Simulation summary

monoclinic TiHfSc2As4 (P2/m, monoclinic) by DFT-r2SCAN -> shear modulus 68.2 GPa, Young's modulus 167 GPa, Poisson ratio 0.23, density 6.55 g/cm³, hydrostatic bulk modulus 101 GPa, universal anisotropy index 0.69
monoclinic Ru2Mg3Y2 (C2/m, monoclinic) by DFT-r2SCAN -> shear modulus 24.1 GPa, Young's modulus 64.3 GPa, Poisson ratio 0.33, density 4.92 g/cm³, hydrostatic bulk modulus 63.3 GPa, universal anisotropy index 0.72
PtZn2Al (P63/mmc) by DFT-r2SCAN -> shear modulus 54.2 GPa, Young's modulus 144 GPa, Poisson ratio 0.32, density 9.48 g/cm³, hydrostatic bulk modulus 136 GPa, universal anisotropy index 0.25
USiSe (I4/mmm) by DFT-r2SCAN -> shear modulus 56.8 GPa, Young's modulus 139 GPa, Poisson ratio 0.23, density 8.79 g/cm³, hydrostatic bulk modulus 83.6 GPa, universal anisotropy index 0.39 [experimental value: USiSe (tetragonal, P4/nmm): density 8.98 g/cm³ (X-ray density)]
monoclinic Zn2Y4S (C2/m, monoclinic) by DFT-r2SCAN -> shear modulus 35.7 GPa, Young's modulus 90.3 GPa, Poisson ratio 0.27, density 4.97 g/cm³, hydrostatic bulk modulus 64.4 GPa, universal anisotropy index 0.97
monoclinic La2Si3O9 (C2/m, monoclinic) by DFT-r2SCAN -> shear modulus 83.4 GPa, Young's modulus 215 GPa, Poisson ratio 0.29, density 5.35 g/cm³, hydrostatic bulk modulus 162 GPa, universal anisotropy index 0.39
Pd5Si2 (C2/c) by DFT-r2SCAN -> shear modulus 33.2 GPa, Young's modulus 93.4 GPa, Poisson ratio 0.41, density 9.49 g/cm³, hydrostatic bulk modulus 163 GPa, universal anisotropy index 2.4
AuAs2Te (P2/m) by DFT-r2SCAN -> shear modulus 32.2 GPa, Young's modulus 83.9 GPa, Poisson ratio 0.30, density 8.71 g/cm³, hydrostatic bulk modulus 67.4 GPa, universal anisotropy index 1.5
Sb5Se8 (F-43m) by r2SCAN+rVV10 -> shear modulus 4.1 GPa, Young's modulus 11.7 GPa, Poisson ratio 0.44, density 5.10 g/cm³, hydrostatic bulk modulus 32.1 GPa, universal anisotropy index 0.01
triclinic C10H8N2O6V2Zn (P-1, triclinic) by r2SCAN+rVV10 -> shear modulus 12.0 GPa, Young's modulus 30.8 GPa, Poisson ratio 0.28, density 2.29 g/cm³, hydrostatic bulk modulus 21.9 GPa, universal anisotropy index 2.5
orthorhombic Zn3Au3Ag2 (Immm, orthorhombic) by DFT-r2SCAN -> shear modulus 21.9 GPa, Young's modulus 62.2 GPa, Poisson ratio 0.42, density 13 g/cm³, hydrostatic bulk modulus 126 GPa, universal anisotropy index 5.8
orthorhombic InCuY2Te4 (Cmcm, orthorhombic) by r2SCAN+rVV10 -> shear modulus 21.1 GPa, Young's modulus 54.1 GPa, Poisson ratio 0.28, density 5.98 g/cm³, hydrostatic bulk modulus 41.8 GPa, universal anisotropy index 0.80